N vacancy near the interface of SiO2 on Si3N4 (model 2), interface 2, depth 1.2 Å into a-Si3N4, 3 silicon neighbors by HSE06 hybrid DFT (remark: one site in one model; a metastable level; the defect moves or rebonds away from this site; this method missed its lab check) → defect level (+1/0) above EV of a-Si3N4 2.92 eV, EC − Et (+1/0, a-Si3N4) 1.52 eV, defect level (+1/0) above EV of a-SiO2 5.54 eV, EC − Et (+1/0, a-SiO2) 1.93 eV